First-principles data

| crystal | case | theory | remark | Bader charge of C (ground state) [e] | Bader charge of C (with the core hole, counting its charge) [e] | adsorbate's gain of Bader electrons with the core hole (which overstates the charge transfer) | range of the initial-state C 1s shifts over the like atoms (highest less lowest) [eV] |
|---|---|---|---|---|---|---|---|
| HfO₂(1̄11) (monoclinic, hydroxylated, 2.3 terminal OH nm⁻² + 2.3 bridging OH nm⁻²) | C atom (in C8H8O2Ru; bonded to H, 2 C and Ru; one of 4 alike) of the adsorbed product of the step Ru(chd)(CO)3 → Ru(chd)(CO)2* + CO (chd = 1,3-cyclohexadiene), coverage 0.76 per nm² | r2SCAN on r2SCAN+rVV10 geometries | the product may have lower forms | -0.11 | -1.09 | 0.15 | 0.53 |